{"compound": "θ-TaN", "space_group": "P-6m2", "system": "vacancy-assisted diffusion of substitutional arsenic on nitrogen sites, path: the lowest for long-range travel within one plane", "method": "GGA-PBEsol", "remark": "a doubtful electronic state; not checked against measurements", "migration barrier [eV]": 4.76}
{"compound": "diffusion of the interstitial Al along the Σ13 (510)[001] symmetric tilt grain boundary in rock-salt TiN", "method": "r2SCAN meta-GGA", "remark": "not checked against measurements; a path might leave an antisite behind", "migration barrier (along [1-50]) [eV]": 6.98, "migration barrier in the easiest direction minus the bulk's [eV]": -1.24, "migration barrier in the easiest direction minus the bulk's, plus the segregation energy [eV]": -9.66}